First-principles data

Within PBE0-D3(BJ)//ωB97X-D3(BJ), gaseous B(PH3) (name: (phosphine)boron) (remark: a ground state's spin is unsure) is found to have an electronic energy of the quartet relative to the doublet of 0.13 eV.
Within PBE0-D3(BJ)//ωB97X-D3(BJ), gaseous ZrMeF⁻ (doublet, anion of: fluoro(methyl)zirconium) is found to have an electronic energy of the quartet relative to the doublet of 0.23 eV.
gaseous Fe(CO)3(NCMe)⁻ (doublet, anion of: (acetonitrile)tricarbonyliron) was studied in B2GP-PLYP-D3(BJ)//ωB97X-D3(BJ) (remark: spin-contaminated), where its electronic energy of the quartet relative to the doublet equals 0.80 eV.
Within PBE0-D3(BJ)//ωB97X-D3(BJ), gaseous RhF5⁻ (doublet, anion of: rhodium pentafluoride) is found to have an electronic energy of the quartet relative to the doublet of 0.43 eV.
gaseous Mo(C4H6)(CO)⁺ (doublet, cation of: (butadiene)(carbonyl)molybdenum) was studied in r2SCAN-D4//ωB97X-D3(BJ) (remark: a ground state's spin is unsure), where its electronic energy of the quartet relative to the doublet equals 0.17 eV.
Within B2GP-PLYP-D3(BJ)//ωB97X-D3(BJ), gaseous CrCl4⁺ (doublet, cation of: chromium tetrachloride) (remark: spin-contaminated) is found to have an electronic energy of the quartet relative to the doublet of 1.50 eV.
gaseous Ir(O2CH)⁻ (doublet, rearranged, anion of: (formato)iridium) was studied in r2SCAN-D4//ωB97X-D3(BJ) (remark: a ground state's spin is unsure), where its electronic energy of the quartet relative to the doublet equals -0.04 eV.
gaseous Ta(NEt2)3⁻ (doublet, anion of: tris(diethylamido)tantalum) was studied in B2GP-PLYP-D3(BJ)//ωB97X-D3(BJ) (remark: spin-contaminated; an electronic state is unsure; more diffuse functions might bind the anion more; the ion is at best metastable), where its electronic energy of the quartet relative to the doublet equals 0.09 eV.